Relaxed structures from a DFT study of these cases:
- W on Ga's site with added H near the interface of amorphous Al2O3 on β-Ga2O3(-201)
- W on Ga's site near the interface of amorphous Al2O3 on β-Ga2O3(-201)

They can include metastable forms and reference structures, such as a clean host or a free molecule. Learned potentials proposed many of the starting structures, and made any amorphous part.

A periodic cell (Al48Ga59HO162W, charge -2), relaxed in r2SCAN:
271
Lattice="10.5862 0 0 0.3246 10.5813 0 0 0 25.3893" pbc="T T T"
Al 0.488 9.953 0.018
Ga 5.982 8.694 0.097
Ga 3.695 6.668 0.199
Ga 9.895 2.271 0.331
Ga 7.837 0.151 0.394
Ga 1.711 4.242 0.44
O 3.393 4.865 0.843
O 5.463 6.947 0.787
O 7.614 9.088 1.039
O 0.997 2.684 1.101
O 6.232 4.021 1.15
O 0.413 5.521 1.081
O 4.785 9.951 1.105
O 9.611 0.473 1.175
O 3.899 1.914 1.232
O 8.407 6.139 1.163
O 6.662 1.426 1.274
O 2.632 7.687 1.3
O 10.505 8.492 1.321
O 1.869 10.429 1.319
O 8.849 3.385 1.436
Ga 6.472 5.885 2.012
Ga 4.358 3.756 2.084
Ga 2.093 1.599 2.224
Ga 1.056 7.184 2.249
Ga 8.703 8.028 2.174
Ga 3.239 9.275 2.159
Ga 5.094 0.784 2.4
Ga 7.289 2.891 2.465
Ga 9.401 4.944 2.48
Ga 10.853 10.108 2.622
O 4.96 5.305 3.133
O 2.783 3.201 3.173
O 7.138 7.358 3.157
O 3.334 0.38 3.295
O 5.517 2.525 3.327
O 9.908 6.712 3.268
O 7.681 4.635 3.361
O 2.087 6.025 3.439
O 4.304 8.184 3.426
O 1.497 8.829 3.416
O 0.643 1.07 3.49
O 9.272 9.442 3.462
O 6.467 10.25 3.518
O 8.337 1.756 3.598
O 10.538 3.927 3.585
Ga 3.802 6.49 3.958
Ga 6.005 8.528 4.022
Ga 10.021 2.257 4.146
Ga 1.679 4.348 4.077
Ga 7.806 0.096 4.162
Ga 9.758 6.881 5.138
Ga 3.204 0.508 5.153
Ga 5.383 2.64 5.186
Ga 7.571 4.758 5.212
Ga 1.384 8.949 5.255
O 4.905 0.949 5.709
O 7.082 3.067 5.737
O 9.277 5.203 5.732
O 0.858 7.27 5.748
O 3.075 9.418 5.754
O 4.226 3.835 5.926
O 1.502 4.477 5.941
O 6.423 5.957 5.949
O 3.679 6.598 5.869
O 5.877 8.701 5.904
O 7.69 0.249 6.003
O 2.067 1.699 5.961
O 9.871 2.371 5.992
O 8.615 8.049 5.967
O 10.794 10.153 5.998
Ga 4.871 5.365 6.948
Ga 0.505 1.123 6.997
Ga 8.102 2.018 7.019
Ga 2.69 3.23 6.976
Ga 10.292 4.13 6.991
Ga 1.911 6.22 6.958
Ga 7.061 7.48 6.984
Ga 4.109 8.339 6.95
Ga 9.233 9.583 7.017
Ga 6.259 10.478 6.982
O 9.307 0.763 8.021
O 6.541 1.439 8.01
O 0.906 2.872 7.976
O 8.723 3.566 7.988
O 3.122 5.005 7.97
O 0.372 5.645 8.024
O 5.292 7.122 7.979
O 2.534 7.759 7.975
O 7.462 9.226 8.01
O 4.718 9.885 7.97
O 1.556 0.042 8.218
O 3.742 2.166 8.19
O 5.917 4.285 8.181
O 8.103 6.402 8.227
O 10.283 8.501 8.232
Ga 3.252 0.49 8.787
Ga 5.406 2.637 8.828
Ga 7.584 4.739 8.839
Ga 9.79 6.828 8.818
Ga 1.391 8.95 8.794
Ga 0.728 2.998 9.841
Ga 3.04 5.094 9.839
Ga 9.159 0.885 9.894
Ga 5.182 7.27 9.861
Ga 7.343 9.375 9.888
O 2.438 3.423 10.31
O 4.74 5.562 10.34
O 0.289 1.299 10.388
O 6.89 7.677 10.412
O 9.055 9.76 10.418
O 10.062 4.169 10.5
O 5.857 0.017 10.616
O 3.116 0.628 10.63
O 7.974 2.09 10.617
O 4.046 8.511 10.579
O 5.226 2.797 10.68
O 7.445 4.88 10.681
O 9.751 6.945 10.693
O 1.264 9.028 10.661
O 2.052 6.252 10.873
Ga 1.333 0.272 11.671
Ga 6.443 1.538 11.702
Ga 3.443 2.408 11.668
Ga 8.575 3.605 11.695
Ga 10.685 5.54 11.687
Ga 7.84 6.611 11.739
Ga 2.556 7.964 11.7
Ga 10.108 8.678 11.694
Ga 4.662 10.016 11.684
Ga 5.574 4.562 11.764
O 3.759 4.137 12.494
O 1.948 1.76 12.636
O 10.699 10.233 12.648
O 4.714 1.226 12.727
O 6.822 3.287 12.731
O 6.275 6.079 12.673
O 8.551 8.147 12.679
O 2.898 9.649 12.709
O 7.562 0.448 12.828
O 9.757 2.588 12.789
O 8.99 5.386 12.788
O 5.729 8.923 12.837
O 3.555 6.898 12.904
O 0.879 7.454 12.939
W 2.202 5.373 13.006
Ga 9.266 0.93 13.383
Ga 0.924 3.159 13.367
Ga 5.192 7.28 13.549
Ga 7.404 9.365 13.461
H 0.741 4.977 13.673
Al 2.758 9.811 14.515
Al 4.628 1.292 14.555
Al 6.824 3.387 14.562
Al 8.929 5.541 14.661
Al 0.544 7.666 14.73
O 2.492 5.232 14.932
O 6.286 1.75 15.002
O 8.48 3.858 15.036
O 5.557 4.526 15.02
O 4.429 10.232 14.965
O 1.294 0.366 15.193
O 9.073 0.991 15.204
O 3.497 2.482 15.245
O 0.641 2.98 15.23
O 10.548 6.044 15.21
O 2.147 8.302 15.237
O 5.257 7.456 15.344
O 7.255 9.497 15.289
O 7.808 6.689 15.378
O 9.937 8.781 15.43
Al 3.825 4.278 15.772
Al 1.871 1.923 16.07
Al 7.279 0.696 16.176
Al 9.587 2.736 16.204
Al 6.002 5.967 16.204
Al 5.529 9.078 16.196
Al 10.469 10.385 16.23
Al 1.167 5.11 16.402
Al 8.366 8.21 16.397
O 4.434 5.456 17.014
O 5.643 0.154 17.068
O 7.967 2.265 17.063
Al 2.355 8.294 17.051
O 0.069 1.411 17.181
O 2.489 3.963 17.157
O 10.335 4.202 17.216
O 1.436 6.759 17.321
O 3.94 9.101 17.297
O 8.716 10.223 17.273
O 7.029 5.056 17.355
O 6.688 8.074 17.379
O 2.609 1.083 17.525
O 1.031 9.47 17.474
O 9.259 7.17 17.719
Al 4.09 0.211 17.907
Al 7.073 3.31 18.249
Al 1.102 0.456 18.27
O 5.266 3.206 18.304
Al 8.185 5.873 18.346
Al 3.909 4.347 18.431
Al 0.281 7.392 18.662
Al 7.884 0.454 18.885
Al 10.202 4.09 18.957
O 8.475 4.249 19.133
Al 6.634 8.257 19.139
O 6.887 1.81 19.366
O 4.369 0.543 19.63
O 10.728 5.737 19.566
O 2.155 7.941 19.57
O 4.174 5.632 19.697
O 7.457 6.758 19.71
O 4.954 8.419 19.757
O 7.614 9.556 19.754
O 1.231 0.173 19.945
O 9.253 0.582 19.924
O 0.445 2.862 19.882
O 3.417 3.156 19.904
O 10.343 8.538 19.942
Al 5.217 2.286 20
Al 3.651 7.239 20.125
Al 1.956 3.131 20.776
Al 1.29 9.11 20.805
Al 4.455 9.836 20.789
Al 10.598 1.264 20.902
Al 9.115 9.556 20.883
O 5.861 3.783 20.982
Al 5.008 5.319 21.313
Al 0.33 5.846 21.309
Al 7.976 6.465 21.378
O 1.621 4.672 21.719
O 4.085 6.911 21.834
O 2.948 9.462 21.757
O 5.392 1.512 21.906
O 1.613 1.86 21.935
O 9.253 5.245 21.862
O 8.675 7.992 21.922
O 0.949 7.334 22.006
O 10.667 10.219 21.953
O 6.401 6.266 22.081
O 5.545 9.368 22.11
O 9.527 2.197 22.251
O 8.179 10.511 22.349
Al 6.177 0.144 22.698
Al 5.613 3.136 22.685
O 4.293 4.426 22.765
Al 5.493 7.674 22.803
Al 8.911 3.731 22.882
Al 9.304 0.631 23.196
Al 2.656 4.767 23.162
O 7.212 3.704 23.474
Al 3.133 9.425 23.535
Al 1.763 1.734 23.65
Al 1.007 7.383 23.731
Al 8.639 8.306 23.654
O 6.937 7.973 23.994
O 3.07 0.543 24.103
O 2.079 3.413 24.165
O 2.213 6.137 24.239
O 9.893 7.054 24.248
O 4.293 8.183 24.211
O 1.563 8.958 24.275
O 0.269 1.038 24.364
O 5.279 2.442 24.385
O 9.761 4.139 24.424
O 9.443 9.728 24.415
O 6.233 10.53 24.491
O 8.274 1.688 24.692
Al 4.514 0.997 25.116
Al 6.827 2.904 25.1
Al 9.604 5.665 25.291

A periodic cell (Al48Ga59HO162W, charge -3, net moment 1 μB), relaxed in r2SCAN:
271
Lattice="10.5862 0 0 0.3246 10.5813 0 0 0 25.3893" pbc="T T T"
Al 0.491 9.951 0.02
Ga 5.984 8.694 0.097
Ga 3.697 6.668 0.203
Ga 9.896 2.27 0.333
Ga 7.84 0.15 0.396
Ga 1.713 4.242 0.441
O 3.397 4.864 0.843
O 5.467 6.945 0.785
O 7.618 9.085 1.036
O 1 2.682 1.098
O 0.416 5.52 1.079
O 4.787 9.951 1.105
O 9.614 0.471 1.176
O 3.9 1.913 1.232
O 6.232 4.022 1.152
O 8.409 6.137 1.163
O 6.664 1.427 1.273
O 2.633 7.688 1.299
O 10.508 8.491 1.321
O 1.871 10.428 1.319
O 8.846 3.386 1.432
Ga 6.473 5.884 2.017
Ga 4.36 3.756 2.088
Ga 2.095 1.599 2.226
Ga 8.705 8.027 2.177
Ga 3.24 9.275 2.165
Ga 1.058 7.185 2.255
Ga 5.093 0.784 2.406
Ga 7.289 2.891 2.471
Ga 9.4 4.944 2.485
Ga 10.855 10.107 2.625
O 4.96 5.306 3.131
O 2.782 3.203 3.168
O 7.139 7.359 3.154
O 3.334 0.38 3.295
O 5.516 2.525 3.326
O 9.909 6.713 3.267
O 7.681 4.636 3.362
O 2.093 6.02 3.432
O 4.31 8.18 3.419
O 1.499 8.829 3.417
O 0.643 1.071 3.485
O 9.272 9.442 3.458
O 6.473 10.246 3.509
O 8.344 1.751 3.59
O 10.543 3.922 3.575
Ga 3.804 6.489 3.966
Ga 6.007 8.528 4.028
Ga 1.68 4.347 4.083
Ga 7.807 0.095 4.166
Ga 10.023 2.256 4.152
Ga 9.757 6.881 5.144
Ga 3.2 0.514 5.16
Ga 5.378 2.643 5.192
Ga 7.567 4.757 5.22
Ga 1.384 8.95 5.263
O 4.91 0.944 5.694
O 7.084 3.059 5.72
O 9.28 5.197 5.717
O 0.862 7.265 5.735
O 3.081 9.417 5.738
O 4.219 3.842 5.914
O 1.498 4.48 5.938
O 6.417 5.96 5.942
O 3.679 6.601 5.865
O 5.878 8.702 5.902
O 7.691 0.247 6.002
O 2.06 1.708 5.951
O 9.87 2.369 5.991
O 8.611 8.052 5.961
O 10.791 10.157 5.991
Ga 0.503 1.128 7.006
Ga 8.099 2.016 7.023
Ga 2.685 3.237 6.985
Ga 10.286 4.132 6.999
Ga 4.866 5.367 6.956
Ga 1.907 6.222 6.967
Ga 7.059 7.479 6.992
Ga 4.106 8.344 6.954
Ga 9.232 9.584 7.024
Ga 6.257 10.479 6.987
O 9.306 0.762 8.022
O 6.535 1.442 7.997
O 0.903 2.878 7.976
O 8.706 3.573 7.964
O 3.121 5.007 7.966
O 0.36 5.653 8.01
O 5.288 7.125 7.977
O 2.525 7.774 7.953
O 7.463 9.226 8.011
O 4.712 9.893 7.959
O 1.562 0.041 8.201
O 3.75 2.157 8.163
O 5.92 4.279 8.165
O 8.103 6.395 8.215
O 10.287 8.495 8.219
Ga 3.25 0.496 8.798
Ga 5.403 2.638 8.831
Ga 9.783 6.83 8.83
Ga 1.389 8.954 8.8
Ga 7.58 4.738 8.851
Ga 9.168 0.876 9.909
Ga 0.73 3.014 9.858
Ga 3.036 5.103 9.857
Ga 5.174 7.267 9.871
Ga 7.354 9.367 9.901
O 2.459 3.413 10.28
O 4.747 5.554 10.329
O 0.299 1.306 10.375
O 10.005 4.159 10.44
O 6.886 7.67 10.403
O 9.068 9.748 10.42
O 5.86 0.007 10.611
O 3.117 0.639 10.63
O 7.969 2.079 10.607
O 4.049 8.53 10.562
O 5.236 2.777 10.668
O 7.426 4.878 10.683
O 9.72 6.944 10.691
O 1.264 9.061 10.652
O 2.048 6.324 10.778
Ga 1.334 0.291 11.674
Ga 6.436 1.535 11.694
Ga 3.443 2.446 11.702
Ga 8.553 3.6 11.694
Ga 10.644 5.505 11.655
Ga 7.822 6.612 11.747
Ga 2.544 7.976 11.673
Ga 10.126 8.664 11.741
Ga 4.656 10.027 11.684
Ga 5.547 4.559 11.792
O 3.836 4.108 12.535
O 1.95 1.765 12.647
O 10.69 10.268 12.638
O 4.719 1.212 12.73
O 6.827 3.277 12.731
O 6.25 6.092 12.672
O 8.531 8.152 12.682
O 2.899 9.659 12.702
O 7.555 0.452 12.83
O 9.75 2.604 12.78
O 8.944 5.383 12.791
O 5.714 8.923 12.839
W 2.128 5.425 12.947
O 3.522 6.917 12.888
O 0.834 7.566 12.925
Ga 9.259 0.953 13.38
Ga 0.94 3.21 13.36
Ga 5.155 7.282 13.549
Ga 7.389 9.37 13.457
H 0.68 5.08 13.666
Al 2.756 9.809 14.504
Al 4.631 1.286 14.554
Al 6.829 3.381 14.557
Al 8.929 5.542 14.661
Al 0.544 7.669 14.715
O 6.289 1.746 15.007
O 8.481 3.856 15.045
O 5.57 4.519 15.025
O 2.481 5.197 14.977
O 4.427 10.225 14.971
O 1.291 0.348 15.21
O 9.07 0.991 15.205
O 0.634 2.952 15.222
O 10.528 6.072 15.236
O 2.151 8.299 15.229
O 3.501 2.46 15.262
O 5.255 7.451 15.347
O 7.254 9.496 15.289
O 7.803 6.683 15.39
O 9.938 8.787 15.433
Al 3.807 4.277 15.747
Al 1.875 1.92 16.069
Al 7.287 0.693 16.173
Al 9.597 2.738 16.198
Al 6.003 5.95 16.196
Al 5.533 9.073 16.194
Al 10.48 10.386 16.219
Al 1.206 5.12 16.376
Al 8.371 8.208 16.391
O 4.441 5.44 17.014
Al 2.362 8.289 17.029
O 5.647 0.151 17.073
O 7.976 2.259 17.075
O 0.068 1.401 17.191
O 2.493 3.943 17.198
O 10.352 4.206 17.204
O 1.454 6.763 17.338
O 3.945 9.093 17.304
O 8.717 10.221 17.277
O 7.031 5.053 17.365
O 6.694 8.08 17.381
O 2.61 1.072 17.53
O 1.035 9.454 17.484
O 9.264 7.177 17.726
Al 4.093 0.205 17.905
Al 1.106 0.443 18.267
O 5.277 3.202 18.321
Al 7.083 3.31 18.252
Al 8.196 5.872 18.341
Al 3.912 4.338 18.417
Al 0.29 7.4 18.652
Al 7.889 0.458 18.878
Al 10.223 4.094 18.94
O 8.493 4.25 19.132
Al 6.644 8.257 19.135
O 6.897 1.811 19.38
O 4.377 0.534 19.632
O 10.737 5.74 19.566
O 2.164 7.941 19.601
O 4.178 5.619 19.701
O 7.464 6.756 19.709
O 4.965 8.408 19.764
O 7.619 9.557 19.757
O 1.233 0.173 19.947
O 9.255 0.58 19.93
O 0.451 2.866 19.886
O 3.437 3.142 19.93
O 10.35 8.538 19.947
Al 5.223 2.287 20.002
Al 3.66 7.229 20.123
Al 1.964 3.127 20.777
Al 1.297 9.11 20.807
Al 4.459 9.827 20.787
Al 10.601 1.266 20.898
Al 9.12 9.556 20.879
O 5.877 3.782 20.995
Al 5.016 5.313 21.313
Al 0.337 5.845 21.305
Al 7.982 6.463 21.374
O 1.628 4.671 21.72
O 4.091 6.905 21.837
O 2.953 9.468 21.765
O 5.397 1.511 21.916
O 1.612 1.86 21.939
O 9.258 5.245 21.865
O 8.679 7.99 21.923
O 0.948 7.329 22.015
O 10.671 10.219 21.957
O 6.408 6.266 22.081
O 5.549 9.366 22.113
O 9.527 2.197 22.254
O 8.183 10.506 22.356
Al 6.181 0.141 22.699
Al 5.62 3.135 22.691
O 4.301 4.426 22.773
Al 5.497 7.671 22.802
Al 8.914 3.732 22.883
Al 9.31 0.628 23.195
Al 2.662 4.767 23.162
O 7.218 3.705 23.484
Al 3.137 9.425 23.539
Al 1.766 1.734 23.652
Al 1.008 7.381 23.736
Al 8.642 8.307 23.652
O 6.94 7.972 23.995
O 3.073 0.544 24.108
O 2.085 3.413 24.166
O 2.218 6.135 24.242
O 4.297 8.183 24.213
O 9.894 7.054 24.254
O 1.567 8.956 24.279
O 0.272 1.037 24.366
O 5.284 2.441 24.391
O 9.767 4.138 24.424
O 9.449 9.726 24.417
O 6.236 10.528 24.493
O 8.278 1.685 24.694
Al 4.518 0.996 25.12
Al 6.832 2.902 25.108
Al 9.606 5.663 25.294

A periodic cell (Al48Ga59HO162W, charge -2, net moment 2 μB), relaxed in r2SCAN:
271
Lattice="10.5862 0 0 0.3246 10.5813 0 0 0 25.3893" pbc="T T T"
Al 0.487 9.95 0.023
Ga 5.982 8.695 0.101
Ga 3.696 6.67 0.204
Ga 9.895 2.273 0.332
Ga 7.838 0.151 0.399
Ga 1.71 4.246 0.437
O 3.393 4.868 0.845
O 5.463 6.95 0.795
O 7.612 9.09 1.046
O 0.996 2.689 1.103
O 0.41 5.522 1.081
O 4.784 9.956 1.108
O 9.61 0.476 1.181
O 3.899 1.918 1.233
O 6.23 4.023 1.151
O 8.405 6.14 1.163
O 6.663 1.43 1.277
O 2.632 7.691 1.301
O 10.505 8.496 1.322
O 1.868 10.435 1.321
O 8.847 3.389 1.435
Ga 6.474 5.888 2.015
Ga 4.359 3.762 2.084
Ga 2.094 1.606 2.225
Ga 1.055 7.19 2.248
Ga 8.704 8.032 2.176
Ga 3.237 9.281 2.161
Ga 5.092 0.791 2.403
Ga 7.289 2.897 2.466
Ga 9.402 4.949 2.479
Ga 10.854 10.117 2.625
O 4.96 5.311 3.135
O 2.784 3.208 3.175
O 7.14 7.363 3.161
O 3.333 0.389 3.297
O 5.519 2.532 3.33
O 9.907 6.72 3.265
O 7.681 4.643 3.359
O 2.087 6.032 3.436
O 4.304 8.192 3.425
O 1.499 8.838 3.415
O 0.644 1.079 3.492
O 9.273 9.448 3.463
O 6.466 10.259 3.518
O 8.338 1.767 3.602
O 10.537 3.936 3.585
Ga 3.801 6.498 3.955
Ga 6.005 8.536 4.019
Ga 10.022 2.267 4.149
Ga 1.678 4.356 4.075
Ga 7.807 0.104 4.159
Ga 9.755 6.898 5.133
Ga 3.2 0.529 5.154
Ga 5.384 2.657 5.187
Ga 7.567 4.777 5.208
Ga 1.381 8.969 5.253
O 4.902 0.967 5.713
O 7.082 3.087 5.743
O 9.272 5.221 5.731
O 0.854 7.289 5.743
O 3.072 9.438 5.752
O 4.225 3.852 5.923
O 1.498 4.496 5.938
O 6.415 5.976 5.937
O 3.672 6.614 5.864
O 5.871 8.718 5.899
O 7.69 0.268 5.998
O 2.064 1.724 5.959
O 9.871 2.396 5.995
O 8.611 8.068 5.958
O 10.793 10.181 5.986
Ga 4.866 5.385 6.943
Ga 4.105 8.358 6.945
Ga 0.504 1.147 6.998
Ga 8.108 2.04 7.02
Ga 2.687 3.253 6.974
Ga 10.292 4.152 6.99
Ga 1.907 6.24 6.952
Ga 7.054 7.5 6.974
Ga 9.231 9.608 7.003
Ga 6.26 10.493 6.978
O 9.312 0.789 8.014
O 6.55 1.452 8.007
O 0.909 2.905 7.985
O 8.732 3.586 8.007
O 3.116 5.02 7.966
O 0.363 5.673 8.015
O 5.282 7.137 7.971
O 2.53 7.779 7.968
O 7.461 9.242 8.001
O 4.72 9.9 7.972
O 1.559 0.066 8.205
O 3.741 2.188 8.188
O 5.913 4.307 8.179
O 8.091 6.42 8.208
O 10.285 8.533 8.208
Ga 3.253 0.511 8.78
Ga 5.412 2.651 8.812
Ga 7.579 4.762 8.836
Ga 9.775 6.865 8.783
Ga 1.391 8.975 8.784
Ga 3.028 5.105 9.834
Ga 9.172 0.921 9.888
Ga 0.739 3.044 9.855
Ga 5.161 7.283 9.854
Ga 7.338 9.39 9.878
O 2.455 3.435 10.337
O 4.717 5.58 10.348
O 0.302 1.339 10.376
O 6.868 7.695 10.395
O 9.046 9.801 10.402
O 5.856 0.022 10.62
O 3.124 0.639 10.623
O 8.016 2.13 10.638
O 10.155 4.248 10.592
O 9.701 7.022 10.648
O 4.012 8.494 10.599
O 1.262 9.07 10.64
O 5.262 2.792 10.661
O 7.455 4.899 10.678
O 1.977 6.237 10.848
Ga 1.332 0.282 11.644
Ga 6.465 1.554 11.692
Ga 3.483 2.405 11.664
Ga 8.639 3.658 11.719
Ga 5.613 4.555 11.74
Ga 10.723 5.773 11.665
Ga 7.816 6.641 11.732
Ga 2.498 7.958 11.715
Ga 10.071 8.754 11.706
Ga 4.65 10.012 11.679
O 3.865 4.1 12.497
O 1.983 1.744 12.637
O 10.683 10.308 12.626
O 4.726 1.222 12.726
O 6.855 3.298 12.734
O 6.254 6.092 12.663
O 8.501 8.185 12.656
O 2.876 9.65 12.703
O 7.541 0.454 12.835
O 9.776 2.591 12.825
O 8.995 5.429 12.769
O 5.695 8.918 12.841
H 0.684 4.6 12.935
O 3.495 6.905 12.948
O 0.717 7.618 12.851
W 2.283 5.28 13.042
Ga 9.231 0.95 13.395
Ga 0.953 3.021 13.488
Ga 7.363 9.376 13.465
Ga 5.162 7.274 13.55
Al 2.747 9.824 14.507
Al 4.636 1.271 14.556
Al 6.836 3.378 14.563
Al 8.96 5.531 14.634
Al 0.513 7.687 14.668
O 6.292 1.739 15.005
O 8.496 3.854 15.034
O 5.564 4.499 15.045
O 2.511 5.143 15.005
O 4.427 10.21 14.958
O 10.638 5.998 15.053
O 1.3 0.374 15.223
O 9.072 0.989 15.219
O 2.122 8.299 15.191
O 3.505 2.435 15.283
O 0.649 2.961 15.307
O 5.267 7.425 15.349
O 7.245 9.488 15.294
O 7.857 6.677 15.377
O 9.928 8.776 15.433
Al 3.836 4.218 15.808
Al 7.271 0.687 16.189
Al 1.892 1.923 16.157
Al 9.576 2.729 16.231
Al 5.982 5.932 16.222
Al 5.529 9.056 16.196
Al 10.463 10.379 16.241
Al 1.197 5.084 16.383
Al 8.368 8.187 16.394
O 4.423 5.415 17.041
Al 2.344 8.268 17.002
O 5.633 0.133 17.074
O 7.958 2.264 17.069
O 0.061 1.389 17.221
O 2.484 3.887 17.206
O 10.33 4.223 17.212
O 1.437 6.737 17.303
O 3.931 9.067 17.282
O 8.711 10.218 17.282
O 7.028 5.048 17.368
O 6.691 8.057 17.381
O 1.025 9.434 17.477
O 2.604 1.037 17.573
O 9.274 7.157 17.715
Al 4.089 0.168 17.926
Al 1.088 0.41 18.295
O 5.27 3.182 18.321
Al 7.075 3.3 18.267
Al 8.2 5.86 18.345
Al 3.904 4.309 18.46
Al 0.299 7.385 18.662
Al 7.886 0.436 18.898
Al 10.216 4.084 18.957
O 8.487 4.235 19.135
Al 6.637 8.238 19.141
O 6.896 1.795 19.38
O 4.38 0.513 19.643
O 10.738 5.727 19.568
O 2.143 7.907 19.591
O 4.169 5.605 19.712
O 7.467 6.744 19.71
O 4.951 8.396 19.755
O 7.613 9.539 19.762
O 9.258 0.562 19.933
O 0.45 2.849 19.886
O 3.428 3.126 19.934
O 10.34 8.52 19.949
O 1.23 0.141 19.968
Al 5.224 2.262 20.018
Al 3.647 7.215 20.129
Al 1.956 3.116 20.787
Al 1.285 9.079 20.827
Al 4.452 9.808 20.797
Al 10.601 1.247 20.912
Al 9.116 9.539 20.891
O 5.872 3.772 20.991
Al 5.015 5.306 21.321
Al 0.335 5.838 21.311
Al 7.981 6.454 21.38
O 1.626 4.663 21.722
O 4.089 6.897 21.84
O 2.949 9.441 21.769
O 5.396 1.503 21.912
O 1.607 1.846 21.943
O 9.259 5.236 21.864
O 8.675 7.981 21.93
O 0.948 7.329 22.014
O 10.662 10.202 21.968
O 6.407 6.258 22.084
O 5.549 9.354 22.114
O 9.524 2.186 22.255
O 8.178 10.497 22.357
Al 6.176 0.132 22.702
Al 5.619 3.128 22.692
O 4.3 4.417 22.773
Al 5.495 7.661 22.81
Al 8.913 3.723 22.884
Al 9.301 0.622 23.202
Al 2.662 4.762 23.165
O 7.216 3.7 23.481
Al 3.132 9.417 23.546
Al 1.763 1.728 23.659
Al 1.004 7.377 23.74
Al 8.637 8.303 23.659
O 6.936 7.965 24.002
O 3.07 0.536 24.109
O 2.083 3.407 24.168
O 2.211 6.129 24.244
O 4.292 8.174 24.217
O 9.891 7.05 24.253
O 1.562 8.952 24.284
O 0.268 1.033 24.37
O 5.282 2.434 24.39
O 9.765 4.132 24.425
O 9.44 9.723 24.425
O 6.231 10.523 24.495
O 8.274 1.684 24.695
Al 4.513 0.992 25.121
Al 6.828 2.9 25.106
Al 9.6 5.66 25.292
